Computed values

| Compound | Case | Functional | Remark | Result |
|---|---|---|---|---|
| gas-phase reaction Cu(nacnac)(vtms) → Cu(nacnac) + SiMe3(vinyl) | nacnac: N,N'-dimethyl-2,4-pentanediiminato, vtms: vinyltrimethylsilane | a collision-limit estimate on PBE0-D3(BJ) | not checked against measurements | upper-bound log10 k(p→∞) at 200 °C, with k in s⁻¹ 3.8; upper-bound log10 k(p→∞) at 300 °C, with k in s⁻¹ 6.6; upper-bound log10 k(p→∞) at 400 °C, with k in s⁻¹ 8.6 |
| a-HfO₂ slab with 6.7 surface OH per nm² | reaction O-H* + HfCp2Cl2 → O-Hf(C5H5)2Cl* + HCl (HfCp2Cl2 = dichlorobis(cyclopentadienyl)hafnium) at a full inhibitor layer of aniline (bound by aniline + OH* → C6H6N* + H2O; 4.2 per nm²), 1.19 nm² cell, gas at 10 Pa | transition-state theory on ωB97M-V//r²SCAN+rVV10 | not checked against measurements; from a constrained structure, not a true saddle; one patch of a glass that a learned potential made; with estimated vibrations | log10 of the rate constant from the adsorbed state in s⁻¹ at 250 °C -26.9 |